AgCuAl (I4mm) by GGA-PBE → lowest zone-center optical phonon frequency (negative if imaginary) 134.2 cm⁻¹
BiSbSTe₂ (R3m) by PET-OMAD-S+D3(BJ) (machine-learned potential) → lowest zone-center optical phonon frequency (negative if imaginary) 47.71 cm⁻¹
HfNbS4 (P2/m) by rev-vdW-DF2 → lowest zone-center optical phonon frequency (negative if imaginary) 74.94 cm⁻¹
TiAuCu₂ (P4/mmm) by PET-OMat-S (machine-learned potential) → lowest zone-center optical phonon frequency (negative if imaginary) 121.0 cm⁻¹
Al₂CO (R3m) by GGA-PBEsol → lowest zone-center optical phonon frequency (negative if imaginary) 185.8 cm⁻¹
TiNbSi₂ (Cmmm) by GGA-PBEsol → lowest zone-center optical phonon frequency (negative if imaginary) 63.05 cm⁻¹
SrAg₂Hg (Cmcm) by PET-OMAD-S (machine-learned potential) → lowest zone-center optical phonon frequency (negative if imaginary) 43.24 cm⁻¹
InGa₂B₂P₅ (I4̄m2) by MACE-MPA-0 (machine-learned potential) → lowest zone-center optical phonon frequency (negative if imaginary) 57.43 cm⁻¹
Ta₂VC₃ (P3̄m1) by GGA-PBE → lowest zone-center optical phonon frequency (negative if imaginary) 97.27 cm⁻¹
Ta₂WN₃ (P6̄2m) by GGA-PBEsol → lowest zone-center optical phonon frequency (negative if imaginary) 147.2 cm⁻¹
GaVC₂ (P6₃mc) by PET-MAD-S 1.6 (machine-learned potential) → lowest zone-center optical phonon frequency (negative if imaginary) 94.93 cm⁻¹
ordered In₀.₅Ga₀.₅S (P6₃mc) by rVV10 → lowest zone-center optical phonon frequency (negative if imaginary) 20.67 cm⁻¹
MnFe₂ (P3̄m1) by MEAM (force field) → lowest zone-center optical phonon frequency (negative if imaginary) 143.5 cm⁻¹
TaNbRu2 (P4/mmm) by GGA-PBE → lowest zone-center optical phonon frequency (negative if imaginary) 104.7 cm⁻¹
LiGaAsI (R3m) by MACE-MPA-0 (machine-learned potential) → lowest zone-center optical phonon frequency (negative if imaginary) 43.25 cm⁻¹
Ta₂Mo₃ (Fmmm) by MACE-MPA-0 (machine-learned potential) → lowest zone-center optical phonon frequency (negative if imaginary) 72.53 cm⁻¹